formula, case, method, remark, result
α-cristobalite SiO2(101) with 4.9 single silanols per nm², "band of the Si-O stretch of OH bonded to Si (mixed with the bend of OH bonded to Si; motion of the slab's own bonds; 10 modes per cell) at the reacting site before the step O-H* + HfCp2Cl2 → O-Hf(C5H5)2Cl* + HCl, 1.6 nm² cell", GGA-PBEsol, "not checked against measurements; rough, from few k-points", "infrared intensity (per cell, summed over both in-plane directions) 1200 km/mol"
H interstitial near the amorphous La2O3/amorphous SiO2 interface, "1.6 Å into the amorphous La2O3 from interface 1, bonded to 1 La + 1 O at charge +1, bonded to 3 La at charge -1", TASK, one site in one model; shallow levels aren't counted; its depth differs with its charge, stable charge with the Fermi level at the VBM of amorphous La2O3 1 e; stable charge with the Fermi level at the CBM of amorphous La2O3 -1 e
β-Si3N4(0001) with 6.0 NH2 and 6.0 NH per nm², "band of the symmetric N-H stretch of weakly hydrogen-bonded NH2 bonded to Si (3 modes per cell) at the reacting site before the step N-H* + RuCp2 → N-Ru(C5H5)* + CpH, 1.5 nm² cell", HSE06-D3(BJ), such values missed their lab check in r2SCAN+rVV10, harmonic wavenumber (intensity-weighted mean) 3548 cm-1
isolated Mn adatom on strained Au(111) (in-plane εxx = εyy = −3%), -, r2SCAN+rVV10, "this method missed its lab check on metal adatoms; probably depends on the cell's size; one such structure, met by chance", "adsorption energy from the free atom, once it has entered or rearranged the surface -3.003 eV"
hollow-site C adatom dangling bond backed by three Si near the SiO2/4H-SiC interface on the polar faces (model 3), "0.5 Å into the amorphous SiO2 from interface 1, the Si face, (0001), of 4H-SiC against SiO2, total charge 0, reaction: C• + H2 → C-H + H", HSE06, one path at one site in one model; the reactants have a lower arrangement; this method missed its lab check, energy of the initial state relative to the neutral dangling bond alone and H2 in the gas 0.41 eV
"Te-doped InGaZnO4 (R3m, 11.1% of Ga sites substituted, 1.4×10²¹ cm⁻³)", "crystal with Ga and Zn in separate layers, periodic array of neutral dopants, at the undoped r2SCAN lattice, site symmetry m, no spin-orbit coupling", TASK on r2SCAN geometries, "not checked against measurements; another form is close in energy, and other methods may prefer it; one dopant per cell can't show mixed charge states", number of free carriers per dopant in the host's bands 0.00
amorphous InGaZnO4 with 6.9 OH per nm², "band of the O-H stretch of weakly hydrogen-bonded OH bonded to two Zn (the lower in wavenumber of 2 such; one mode per cell) at the reacting site before the step O-MoO2Cl* + H2O → O-MoO2(OH)* + HCl (earlier: MoO2Cl2 binds at O-H and loses Cl as HCl), 1.2 nm² cell", r2SCAN+rVV10, "not checked against measurements; one small patch, and a learned potential made the glass", "infrared intensity (per cell, field normal to the surface) 4.2 km/mol"
complex between the products AlBrCl2 and HCl of the gas-phase AlCl3 + HBr protolysis, singlet, r2SCAN-D4//ωB97X-D3(BJ), not checked against measurements, enthalpy at 298 K relative to the separated reactants -32.9 kJ/mol
gaseous MeNO2, name: nitromethane, binary-encounter-Bethe (BEB) theory on G0W0 levels//ωB97X-D3(BJ), not checked against measurements, total electron-impact ionization cross section at 12 eV 0.0251 Å²; total electron-impact ionization cross section at 15 eV 0.531 Å²; total electron-impact ionization cross section at 20 eV 1.73 Å²; total electron-impact ionization cross section at 30 eV 4.10 Å²; total electron-impact ionization cross section at 50 eV 6.49 Å²; total electron-impact ionization cross section at 70 eV 7.30 Å²
SnF4 (001) surface, "top Sn atom (originally bonded to 6 F) carrying 4 I (the surface has 4 F fewer), 1.65 nm² cell", r2SCAN+rVV10, a state may be metastable, Bader charge of the Sn atom 1.62 e; total Bader charge of the ligands -0.84 e; outward displacement of the Sn atom 1.96 Å; length of the Sn atom's shortest bond to the surface 2.16 Å; number of the Sn atom's remaining bonds to the surface 2
"Si(100)-(2×1), with one F on each dimer atom", "F atom (in C4F5; bonded to C; F-C 1.35 Å) of reacted hexafluorobutadiene (split into C4F5 (on Si) and F (on Si)), coverage 0.85 per nm²", HSE06 ΔSCF on r2SCAN+rVV10 geometries, not checked against measurements; other products may be lower, "core-level F 1s binding-energy shift (relative to F bonded to C in gaseous C4F6, F-C 1.35 Å) -0.91 eV"
bimolecular gas-phase exchange NiCl2 + Ga(CH3)3 → Ni(CH3)Cl + Ga(CH3)2Cl, -, collision-limit rate theory on ωB97M-V//ωB97X-D3(BJ), "not checked against measurements; no saddle was found, and the real rate may be far lower; the pair may be trapped as a complex", "log10 of an upper bound on the rate constant in cm³ molecule⁻¹ s⁻¹ (100 °C, high-pressure limit) -9.7; log10 of an upper bound on the rate constant in cm³ molecule⁻¹ s⁻¹ (200 °C, high-pressure limit) -9.6; log10 of an upper bound on the rate constant in cm³ molecule⁻¹ s⁻¹ (300 °C, high-pressure limit) -9.5; log10 of an upper bound on the rate constant in cm³ molecule⁻¹ s⁻¹ (400 °C, high-pressure limit) -9.5"